Computed values

HSE06 on r2SCAN geometries run on amorphous In-Ga oxide (In:Ga = 1:2), Ga atom (bonded to 4 O; 3.14 Å from the defect) at an O vacancy holding one H (charge +1; as H on metal; the missing O was bonded to 2 In and 1 Ga; nearest metals Ga at 1.9 Å, In at 2.7 Å, Ga at 3.0 Å, Ga at 3.2 Å and In at 3.2 Å) (remark: such values missed their lab check; a learned potential made the glass; the sign means little, as η is near 1) finished: C_Q (e²qQ/h) of ⁷¹Ga = -13.9 MHz